crystal, space group, case, method, remark, result
YRh2B2C, I4/mmm, at 10 GPa, PET-OMat-S (machine-learned potential), without LO-TO splitting, highest phonon wavenumber at q = 0 (without LO–TO splitting) 1323 cm⁻¹
demicheleite-(Br) (BiBrS), -, +3.6% biaxial strain in the (010) plane, rev-vdW-DF2, -, strain-induced change in total energy 7.301 meV/atom; average in-plane stress (σ_xx + σ_yy)/2 (tensile > 0) 1.170 GPa
tetragonal Mg₄SrY₃, No. 123, -, DFT-r2SCAN, -, bulk modulus 37 GPa
LiZrNiIn, P4/nmm, -, DFT (LDA), -, mean density of states in a window of roughly ±0.2 eV centred on E_F 0.514 states/eV per atom